| formula | space group | method | remark | formation energy per atom [eV/atom] | observed |
|---|---|---|---|---|---|
| tetragonal Y6InAgZn4 | I4/mmm, #139 | HSE06 | - | -0.44 | - |
| monoclinic Ag2CdSnSe4 | Pm, #6 | r2SCAN | - | -0.37 | Ag2CdSnSe4 (orthorhombic, Cmc21): formation enthalpy -300.8 kJ/mol (298 K, EMF) |
| W4Rh | I4/m | rev-vdW-DF2 | - | 0.14 | - |
| rhombohedral PbZn4SeTe4 | R3m, #160 | r2SCAN | - | -0.51 | - |
| monoclinic Mg2La2Li2Si3Ge | C2, #5 | vdW-DF2 | - | -0.47 | - |
| Ga4AlN5 | Imm2 | r2SCAN+D3(BJ) | - | -0.89 | - |
| Mg2TiO4 | P-3m1 | AM05 | doubtful: it includes the strain energy of another functional's geometry | -2.82 | Mg2TiO4 (Fd-3m): formation enthalpy -3.2046 eV/atom (298 K) |
| trigonal Bi4Sb2S3 | P-3m1, #164 | rVV10 | - | -0.19 | - |